Simulation summary

formula  space group  theory  result
CuCoSe4  P21/c  r²SCAN  elastic constant C11 118 GPa; elastic constant C12 56.1 GPa; elastic constant C13 56.7 GPa; elastic constant C22 146 GPa; elastic constant C23 54.9 GPa; elastic constant C33 147 GPa
CsRbHfF6  P-31c, No. 163  r²SCAN  cesium electric field gradient (Vzz) 6.37 ×10²¹ V/m²; asymmetry parameter of the electric field gradient at Cs 0.00; Cs NQCC (absolute value) 0.528 MHz; highest ν_NQR(Cs) 0.113 MHz; rubidium electric field gradient (Vzz) 4.23 ×10²¹ V/m²; asymmetry parameter of the electric field gradient at Rb 0.00
W3Al2GeSi3  C2, No. 5  r²SCAN  density of states at the Fermi level 0.40 per eV per atom
Mg3Ti4(PO4)6  P-1, No. 2  r2SCAN+U  density of states effective mass for electrons 8.2 m0; conduction band effective density of states Nc at 300 K 5.9e+20 cm⁻³; energy separation to the next conduction band of the same spin 0.15 eV; energy distance to the bottom of the conduction band of opposite spin 0.58 eV; hole effective mass 46 m0; density-of-states mass md* for holes 14 m0